Q: What does PBEsol with spin–orbit coupling + Boltzmann transport give for bcc W(100) with one adsorbed Al atom per cell (161 Å² surface cell) (remark: the same calculation in r2SCAN missed its lab check; the bare face reconstructs in this cell)?
A: The diffusivity of surface scattering, 1 - p (0 if perfectly specular) is 0.613, the Δρ·d per surface, thick-film limit is 12.39 μΩ cm nm, the cross section for diffuse scattering per defect is 30.6 Å² and the increase in ρt over the clean surface, normalized to 1 defect per nm² is 6.18 μΩ cm nm.

Q: What does r2SCAN + Boltzmann transport give for Al adatom on hcp Ru(11-20), one per simulation cell (slab supercell with a 80 Å² surface area per side) (remark: this method missed its lab check)?
A: The diffusivity of surface scattering, 1 - p (0 if perfectly specular) is 0.713, the current-direction-averaged slope of film resistivity versus inverse thickness per surface, thick-film limit is 5.49 μΩ cm nm, the Δρ·d per surface, thick-film limit, I ∥ [0001] is 2.80 μΩ cm nm, the Δρ·d per surface, thick-film limit, I ∥ [1-100] is 8.19 μΩ cm nm, the cross section for diffuse scattering per defect is 6.8 Å² and the increase in ρt over the clean surface, normalized to 1 defect per nm² is 0.52 μΩ cm nm.

Q: What does r2SCAN + Boltzmann transport give for F adatom on CsCl-type NiAl(110), one per surface cell (slab supercell with a 93 Å² surface area per side) (remark: this method missed its lab check on pure metals)?
A: The diffusivity of surface scattering, 1 - p (0 if perfectly specular) is 0.259, the current-direction-averaged slope of film resistivity versus inverse thickness per surface, thick-film limit is 3.59 μΩ cm nm, the Δρ·d per surface, thick-film limit, I ∥ [001] is 2.86 μΩ cm nm, the Δρ·d per surface, thick-film limit, I ∥ [1-10] is 4.31 μΩ cm nm, the cross section for diffuse scattering per defect is 5.1 Å² and the increase in ρt over the clean surface, normalized to 1 defect per nm² is 0.70 μΩ cm nm.

Task: estimate the PBEsol + Boltzmann transport result for fcc Al(100) with a flat, clean surface (128 Å² surface cell) (remark: the same calculation in r2SCAN missed its lab check).
Answer: diffusivity of surface scattering, 1 - p (0 if perfectly specular) 0.071, Δρ·d per surface, thick-film limit 0.75 μΩ cm nm, unrelaxed 1 − p, with p the Fuchs specularity parameter (0 for specular reflection) 0.068 and (ρ − ρ_bulk)·d per surface of a thick film in the fully diffuse limit 10.59 μΩ cm nm

Q: What does r2SCAN + Boltzmann transport give for body-centered cubic W(110) covered by a thin melt-quenched WO₃ overlayer (areal atomic density of layer 42 nm⁻², 2 samples averaged, 114 Å² periodic surface cell) (remark: this method missed its lab check; a learned potential made the layer)?
A: The diffusivity of surface scattering, 1 - p (0 if perfectly specular) is 0.654, the current-direction-averaged slope of film resistivity versus inverse thickness per surface, thick-film limit is 9.51 μΩ cm nm, the Δρ·d per surface, thick-film limit, I ∥ [001] is 12.60 μΩ cm nm and the Δρ·d per surface, thick-film limit, I ∥ [1-10] is 6.43 μΩ cm nm.

Q: What does r2SCAN + Boltzmann transport give for fcc Rh(111) roughened by a half-monolayer strip of its own atoms between two straight steps (step-step distance approx. 14.0 Å, in-plane cell area 75 Å²) (remark: this method missed its lab check)?
A: The diffusivity of surface scattering, 1 - p (0 if perfectly specular) is 0.820, the current-direction-averaged slope of film resistivity versus inverse thickness per surface, thick-film limit is 4.25 μΩ cm nm, the surface-scattering resistivity × thickness per surface of a thick film, for transport along the steps in the [10-1] direction is 3.75 μΩ cm nm and the product of film thickness and extra resistivity from each surface of a thick film, in the [1-21] direction across the step edges is 4.75 μΩ cm nm.

Task: estimate the LAK + Boltzmann transport result for hcp Ru(0001) capped with a thin melt-quenched TiN layer (areal atomic density of layer 43 nm⁻², 2 samples averaged, 101 Å² periodic surface cell) (remark: the same calculation in r2SCAN missed its lab check; a learned potential made the layer; so thin a layer can crystallize, which makes the result depend on the cell).
Answer: diffusivity of surface scattering, 1 - p (0 if perfectly specular) 0.669 and Δρ·d per surface, thick-film limit 4.80 μΩ cm nm

Task: estimate the LAK + Boltzmann transport result for L12 Al3Lu(111) roughened by 0.5 monolayer of its own atoms on random lattice sites (configurational average (2 samples), supercell area A = 120 Å²) (remark: the same calculation in r2SCAN missed its lab check on pure metals).
Answer: diffusivity of surface scattering, 1 - p (0 if perfectly specular) 0.864 and Δρ·d per surface, thick-film limit 19.10 μΩ cm nm

Q: What does PBEsol with spin–orbit coupling + Boltzmann transport give for fcc Ir(110) capped with a thin melt-quenched SiO₂ layer (areal atomic density of layer 38 nm⁻², 2 samples averaged, 125 Å² periodic surface cell) (remark: the same calculation in r2SCAN missed its lab check; a learned potential made the layer)?
A: The diffusivity of surface scattering, 1 - p (0 if perfectly specular) is 0.752, the current-direction-averaged slope of film resistivity versus inverse thickness per surface, thick-film limit is 5.52 μΩ cm nm, the Δρ·d per surface, thick-film limit, I ∥ [1-10] is 4.55 μΩ cm nm and the Δρ·d per surface, thick-film limit, I ∥ [001] is 6.50 μΩ cm nm.

Task: estimate the LAK + Boltzmann transport result for IrAl(110) (CsCl type) + 0.25 ML self-adatoms (random lattice sites) (configurational average (2 samples), supercell area A = 101 Å²) (remark: the same calculation in r2SCAN missed its lab check on pure metals; a wider cell would probably scatter more).
Answer: diffusivity of surface scattering, 1 - p (0 if perfectly specular) 0.467, current-direction-averaged slope of film resistivity versus inverse thickness per surface, thick-film limit 22.79 μΩ cm nm, Δρ·d per surface, thick-film limit, I ∥ [001] 15.77 μΩ cm nm and Δρ·d per surface, thick-film limit, I ∥ [1-10] 30.04 μΩ cm nm

Task: estimate the LAK + Boltzmann transport result for RhAl(110) (CsCl prototype) with randomly placed, subsequently annealed O atoms at an areal density of 4.0 per nm² (configurational average (2 samples), supercell area A = 100 Å²) (remark: the same calculation in r2SCAN missed its lab check on pure metals; a wider cell would probably scatter more).
Answer: diffusivity of surface scattering, 1 - p (0 if perfectly specular) 0.531, current-direction-averaged slope of film resistivity versus inverse thickness per surface, thick-film limit 15.55 μΩ cm nm, Δρ·d per surface, thick-film limit, I ∥ [001] 20.27 μΩ cm nm and Δρ·d per surface, thick-film limit, I ∥ [1-10] 10.84 μΩ cm nm

Task: estimate the r2SCAN + Boltzmann transport result for Al-terminated Os2Al3-type Ru2Al3(001) with a flat, clean surface (cut with its top layer 1.26 Å above the next (Ru) layer, primitive surface cell) (remark: this method missed its lab check on pure metals).
Answer: diffusivity of surface scattering, 1 - p (0 if perfectly specular) 0.003, Δρ·d per surface, thick-film limit 0.05 μΩ cm nm, unrelaxed 1 − p, with p the Fuchs specularity parameter (0 for specular reflection) 0.002 and (ρ − ρ_bulk)·d per surface of a thick film in the fully diffuse limit 17.13 μΩ cm nm

Task: estimate the LAK + Boltzmann transport result for O/Cu(100) (fcc Cu) at 7.8 O atoms/nm² after random deposition and annealing (configurational average (2 samples), supercell area A = 102 Å²) (remark: the same calculation in r2SCAN missed its lab check).
Answer: diffusivity of surface scattering, 1 - p (0 if perfectly specular) 0.775 and Δρ·d per surface, thick-film limit 8.83 μΩ cm nm

Q: What does r2SCAN + Boltzmann transport give for CoSi₂(111) (CaF2 structure type, Si termination) + 1 adsorbed N atom per surface unit of the calculation (terminated with the top layer 0.77 Å above the next ((Co)) layer, surface cell area 147 Å²) (remark: this method missed its lab check on pure metals)?
A: The diffusivity of surface scattering, 1 - p (0 if perfectly specular) is 0.736, the Δρ·d per surface, thick-film limit is 13.90 μΩ cm nm, the cross section for diffuse scattering per defect is 62.0 Å² and the increase in ρt over the clean surface, normalized to 1 defect per nm² is 11.71 μΩ cm nm.

Task: estimate the LAK + Boltzmann transport result for bcc Mo(100) roughened by 0.25 monolayer of its own atoms on random lattice sites (configurational average (2 samples), supercell area A = 159 Å²) (remark: the same calculation in r2SCAN missed its lab check; the bare face reconstructs in this cell).
Answer: diffusivity of surface scattering, 1 - p (0 if perfectly specular) 0.801 and Δρ·d per surface, thick-film limit 10.78 μΩ cm nm

Task: estimate the r2SCAN + Boltzmann transport result for Al-terminated CsCl-type RuAl(100) under a thin melt-quenched TiN layer (layer of 44 atoms per nm², mean of 2 samples, 142 Å² surface cell) (remark: this method missed its lab check on pure metals; a learned potential made the layer; so thin a layer can crystallize, which makes the result depend on the cell; a wider cell would probably scatter more).
Answer: diffusivity of surface scattering, 1 - p (0 if perfectly specular) 0.327 and Δρ·d per surface, thick-film limit 2.72 μΩ cm nm